Computed values

NiIrO₄ in Cmmm, #65 / r²SCAN+U / plasma frequency 1.11 eV / rms Fermi velocity 1.44 ×10⁵ m/s / resistivity times mean free path 65.0 ×10⁻¹⁶ Ω m² / lowest plasma frequency 0.79 eV / highest plasma frequency 1.35 eV / resistivity times mean free path along best axis 55.0 ×10⁻¹⁶ Ω m²
Eu₂ZnP₂ in Cmc2₁, #36 / r²SCAN / plasma frequency 0.69 eV / rms Fermi velocity 1.92 ×10⁵ m/s / resistivity times mean free path 218 ×10⁻¹⁶ Ω m² / lowest plasma frequency 0.47 eV / highest plasma frequency 0.97 eV / resistivity times mean free path along best axis 119 ×10⁻¹⁶ Ω m²
SrPdAgIn in R3m, #160 / r²SCAN / plasma frequency 5.82 eV / rms Fermi velocity 8.48 ×10⁵ m/s / resistivity times mean free path 13.0 ×10⁻¹⁶ Ω m² / lowest plasma frequency 3.58 eV / highest plasma frequency 6.67 eV / resistivity times mean free path along best axis 10.3 ×10⁻¹⁶ Ω m²
ZrNbAs in Pmmn, #59 / r²SCAN / plasma frequency 3.78 eV / rms Fermi velocity 4.39 ×10⁵ m/s / resistivity times mean free path 16.2 ×10⁻¹⁶ Ω m² / lowest plasma frequency 3.29 eV / highest plasma frequency 4.07 eV / resistivity times mean free path along best axis 14.1 ×10⁻¹⁶ Ω m²
Pd2Zn in P2/m / r²SCAN / plasma frequency 5.40 eV / rms Fermi velocity 6.75 ×10⁵ m/s / resistivity times mean free path 12.0 ×10⁻¹⁶ Ω m² / lowest plasma frequency 4.54 eV / highest plasma frequency 6.16 eV / resistivity times mean free path along best axis 8.66 ×10⁻¹⁶ Ω m²
LaAl₅ in P6/mmm, #191 / r²SCAN / plasma frequency 5.88 eV / rms Fermi velocity 7.34 ×10⁵ m/s / resistivity times mean free path 11.3 ×10⁻¹⁶ Ω m² / lowest plasma frequency 5.67 eV / highest plasma frequency 6.28 eV / resistivity times mean free path along best axis 9.94 ×10⁻¹⁶ Ω m²
Lu₂Ni₂Al in Immm, #71 / r²SCAN / plasma frequency 4.29 eV / rms Fermi velocity 4.90 ×10⁵ m/s / resistivity times mean free path 13.9 ×10⁻¹⁶ Ω m² / lowest plasma frequency 2.80 eV / highest plasma frequency 5.60 eV / resistivity times mean free path along best axis 9.28 ×10⁻¹⁶ Ω m²
Fe6CoPd in R-3m / r²SCAN / plasma frequency 5.54 eV / rms Fermi velocity 6.42 ×10⁵ m/s / resistivity times mean free path 14.0 ×10⁻¹⁶ Ω m² / lowest plasma frequency 5.46 eV / highest plasma frequency 5.67 eV / resistivity times mean free path along best axis 13.4 ×10⁻¹⁶ Ω m²